Computed values

compound & symmetry & case & method & electronic DOS in a window of about ±0.4 eV centered on the Fermi energy [states/eV per atom] \\
\hline
NbSeS & P3m1, no. 156 & 2 + 2 superlattice & r²SCAN & 0.530 \\